Simulation summary

[DFT (r2SCAN)] rhombohedral Sr3As2O6 [R-3]: net magnetic moment μ = 0.00 μB per atom
[DFT (r2SCAN)] tetragonal Bi2HgO2S2 [P-4m2]: density ρ = 8.69 g cm⁻³, decomposition energy ΔEd (compound minus competing phases) = 16 meV atom⁻¹, energy of cohesion = 3.18 eV atom⁻¹
[r2SCAN+rVV10] monoclinic MoIn31Sn16Te16 [P2]: B0 = 38 GPa
[G0W0@r2SCAN (with r2SCAN's spin-orbit coupling added)] Mg4TeSe3 [P4/nmm]: calculated G0W0+SOC direct band gap = 2.63 eV, calculated Eg,dir − Eg (G0W0+SOC) = 0.18 eV